Calculated properties

We ran r2SCAN+rVV10 on the cubic LiI(100)/cubic RbGeI3(100) interface and found that its ideal work of separation (W_sep) is 0.211 J m-2, its shortest interatomic distance across the interface is 2.99 Å and its interface dipole Δ is -0.284 eV. When the cubic RbCl(100)/cubic BAs(110) interface is calculated with r2SCAN+rVV10, the ideal work of separation (W_sep) is 0.213 J m-2, the shortest interatomic distance across the interface is 3.69 Å and the interface dipole Δ is -0.335 eV. When the rhombohedral Ti5Al2C3(0001)/hexagonal GaN(0001)A interface, coincidence cell 2 is calculated with r2SCAN+rVV10 (remark: this method failed a lab check: work of separation), the ideal work of separation (W_sep) is 4.74 J m-2. We ran r2SCAN+rVV10 on the cubic CoSi2(111)/trigonal MgO2H2(0001) interface (remark: this method failed a lab check: work of separation) and found that its ideal work of separation (W_sep) is 0.352 J m-2. When P63/mmc LiO(11-20) on I-42d CuGaS2(110) is calculated with r2SCAN+rVV10, the ideal work of separation (W_sep) is 0.718 J m-2, the shortest interatomic distance across the interface is 1.97 Å and the interface dipole Δ is -1.56 eV. When the cubic KBr(100)/rhombohedral Ba2NF(10-14) interface is calculated with r2SCAN+rVV10, the ideal work of separation (W_sep) is 0.247 J m-2, the shortest interatomic distance across the interface is 3.43 Å and the interface dipole Δ is -0.370 eV. We ran r2SCAN+rVV10 on P-4m2 Ga2AsP(001) [zincblende (100)] on R-3m NaInS2(10-14) and found that its ideal work of separation (W_sep) is 0.832 J m-2, its shortest interatomic distance across the interface is 2.54 Å and its interface dipole Δ is 1.09 eV. When the hexagonal BN(0001)/orthorhombic DyCl3(010) interface is calculated with r2SCAN+rVV10, the ideal work of separation (W_sep) is 0.264 J m-2, the shortest interatomic distance across the interface is 3.16 Å and the interface dipole Δ is -0.0355 eV. We ran r2SCAN+rVV10 on the cubic Cu(110)/cubic Rb2TeCl6(110) interface (remark: this method failed a lab check: work of separation) and found that its ideal work of separation (W_sep) is 1.03 J m-2. When the tetragonal Ba2SnO4(001)/orthorhombic SrSi6N8(100) interface is calculated with r2SCAN+rVV10, the ideal work of separation (W_sep) is 1.03 J m-2, the shortest interatomic distance across the interface is 1.61 Å and the interface dipole Δ is -2.73 eV. When the hexagonal BN(0001)/cubic CsAu(110) interface is calculated with r2SCAN+rVV10, the ideal work of separation (W_sep) is 0.328 J m-2, the shortest interatomic distance across the interface is 3.44 Å and the interface dipole Δ is -0.0317 eV. We ran r2SCAN+rVV10 on the cubic NaBr(110)/orthorhombic TlI(010) interface, coincidence cell 3 and found that its ideal work of separation (W_sep) is 0.279 J m-2, its shortest interatomic distance across the interface is 3.15 Å and its interface dipole Δ is -0.00688 eV. We ran r2SCAN+rVV10 on the cubic Co2MnSn(100)/cubic BaZrO3(100) interface (remark: this method failed a lab check: work of separation) and found that its ideal work of separation (W_sep) is 2.75 J m-2. We ran r2SCAN+rVV10 on the rhombohedral PtCoO2(0001)/cubic LiTl(100) interface, coincidence cell 4 and found that its ideal work of separation (W_sep) is 4.03 J m-2, its shortest interatomic distance across the interface is 1.85 Å and its Φ(PtCoO2) − Φ(LiTl) is 5.13 eV. We ran r2SCAN+rVV10 on the cubic Li(100)/cubic NbN(100) interface and found that its ideal work of separation (W_sep) is 1.61 J m-2, its shortest interatomic distance across the interface is 1.94 Å and its Φ(Li) − Φ(NbN) is 0.157 eV. When the cubic MgO(100)/tetragonal LaOF(100) interface, coincidence cell 2 is calculated with r2SCAN+rVV10, the ideal work of separation (W_sep) is 0.820 J m-2, the shortest interatomic distance across the interface is 2.13 Å and the interface dipole Δ is 0.923 eV.